Crystal  Space group  Theory  Remark  Formation energy [eV per atom]
monoclinic MoNb₂TiC₂  Cm, #8  MACE-MPA-0 (machine-learned potential)  -  -0.48
CaRuN2  R3m  GGA-PBE  doubtful: it includes the strain energy of another functional's geometry  0.01